Calculated properties

r2SCAN+rVV10 run on GaSiAsS in P3m1 finished: principal EFG component Vzz at the Ga site = -8.48 ×10²¹ V/m², EFG asymmetry parameter η at the Ga site = 0.00, unsigned quadrupole coupling constant (QCC) of Ga = 35.1 MHz, highest Ga NQR frequency = 17.5 MHz, principal EFG component Vzz at the Si site = -1.87 ×10²¹ V/m², EFG asymmetry parameter η at the Si site = 0.00
r2SCAN+rVV10 run on Ba₂ScSb₂ in Ibam finished: DOS at EF with SOC = 0.29 per eV per atom